DFT results

When a free-standing 0.67 nm thick (010) film of orthorhombic nickel monosilicide (Pnma) (slab of 4 atomic layers, ordered N adlayer (3.5 atoms/nm²) on the top surface) is calculated with RPBE on rescaled r²SCAN geometries, the density of states at the Fermi energy per conductor atom is 0.336 states/(eV atom).

We ran PBEsol on rescaled r²SCAN geometries on a free-standing 0.78 nm diameter [100] nanowire of cubic cobalt monosilicide (P2₁3) (20 atoms per unit cell, composition Co₁₀Si₁₀) (remark: functionals differ widely on its moments) and found that its g(EF), electronic density of states per atom at the Fermi level is 0.622 states/(eV atom).